Task: estimate the r²SCANh result for the copper gallium aluminum sulfide Cu2GaAlS4 in I-4.
Answer: net magnetic moment 0.0 μB per atom

Task: estimate the GGA-PBE result for the iron chromium sulfide Fe2Cr3S6 in P31m.
Answer: net magnetic moment 0.2 μB per atom

Q: What does r2SCAN meta-GGA give for the lithium nickel nitride Li4NiN2 in Immm?
A: The net magnetic moment is 0.0 μB per atom.

Q: What does r2SCAN meta-GGA give for the barium gallium tin hydride Ba2GaSn3H in P3m1?
A: The net magnetic moment is 0.0 μB per atom.

Q: What does r2SCAN meta-GGA give for the silver indium fluoride AgInF4 in C2/c?
A: The net magnetic moment is 0.0 μB per atom.

Task: estimate the vdW-DF-cx result for PbSbO2I in Cmcm.
Answer: net magnetic moment 0.0 μB per atom

Q: What does r²SCAN+rVV10 give for the cesium mercury zinc fluoride Cs2HgZnF6 in Fm-3m?
A: The net magnetic moment is 0.0 μB per atom.

Q: What does r2SCAN meta-GGA give for LiCN in Pnma?
A: The net magnetic moment is 0.0 μB per atom.